Simulation summary

[r²SCAN] amorphous indium gallium zinc oxide with an atomic ratio of In:Ga:Zn = 3:1:2, Ga atom (bonded to 4 O at 1.84 to 1.88 Å), defect-free, melt-quenched sample 6 (remark: such values missed their lab check; a learned potential made the glass): quadrupole coupling C_Q of ⁷¹Ga = 20.4 MHz, field-gradient asymmetry η = 0.07
[HSE] zinc-blende cadmium sulfide [F-43m, No. 216], N atom occupying a S lattice site (NS) (remark: a charge may not be stable; not checked against measurements): transition level above valence band (+3/+2) = 0.23 eV, transition level below conduction band (+3/+2) = 1.88 eV
[transition-state theory on rev-vdW-DF2//r2SCAN+rVV10] amorphous Si3N4 with surface densities of 4.3 NH2 and 4.3 NH per nm², reaction Mo(CO)6 → Mo(CO)5* + CO at a full inhibitor layer of HCOOH (bound by HCOOH + NH2* → CHO2* + NH3; 4.3 per nm²), less one molecule per cell,, 1.16 nm² slab cell, gas phase at 10 Pa (remark: not checked against measurements; its edge-sharing tetrahedra may be unusually reactive; one patch of a glass that a learned potential made; the slab has a lower form; with estimated vibrations): log10 of the rate constant of the reaction from the adsorbed state in s⁻¹ (250 °C) = -0.5
[GGA-PBEsol] P21/c HfO2 with 3.12% of the cations replaced by Lu and 3.12% by Nb, fully relaxed Hf30LuNbO64 supercell, one special quasi-random structure (remark: not checked against measurements): calculated band gap (counting any defect levels) = 3.00 eV
[scalar-relativistic CCSD(T)] Br–Sb pair (neutral atoms, isolated), lowest electronic state found, classical scattering, repulsive part of the potential, vs. center-of-mass energy (remark: not checked against measurements): momentum-transfer cross section (at 100 eV) = 5.14 Å², momentum-transfer cross section (at 300 eV) = 3.19 Å², momentum-transfer cross section (at 1000 eV) = 1.78 Å², momentum-transfer cross section (at 3000 eV) = 0.925 Å²
[ωB97M-V without VV10//ωB97X-D3(BJ)] gaseous La(tBu)Cl2, name: (tert-butyl)dichlorolanthanum (remark: not checked against measurements): mean static electronic polarizability = 19.0 Å³
[HSE06 on r2SCAN geometries] amorphous In-Ga mixed oxide with a molar In-to-Ga ratio of 3:1, In atom (bonded to 5 O; 3.48 Å from the defect) at an O vacancy holding one H (charge -1; as H on metal; the missing O was bonded to 2 In and 2 Ga; nearest metals Ga at 2.0 Å, In at 2.2 Å, In at 2.4 Å, Ga at 2.5 Å and Ga at 3.3 Å) (remark: such values missed their lab check, which had only other elements; a learned potential made the glass; it may ionize in a larger cell; metals trap two of the electrons, and in HSE06 such forms are almost never as stable as charge +1; includes a lasting rearrangement of the glass): quadrupole coupling C_Q of ¹¹⁵In = -250 MHz
[r2SCAN+rVV10] amorphous HfO2 with 6.7 OH/nm², reaction O-H* + RuCp2 → O-Ru(C5H5)* + CpH (RuCp2 = bis(cyclopentadienyl)ruthenium), lateral cell area: 1.19 nm² (remark: one patch of a glass that a learned potential made): length of the new Ru-O bond in the product = 2.13 Å